Computed values

gas-phase oxidative addition NbCp(CO)3 + CH3OH → NbH(CH3O)Cp(CO)3 by ωB97X-D3(BJ) => Hirshfeld charge on the Nb in the product 0.41 e